crystal; symmetry; system; theory; (010) surface energy γ for the lowest-energy termination at the yttrium-rich limit [J/m²]
Y6Ir5; Immm; face: (0 1 0), rich: Y; r²SCAN; 1.21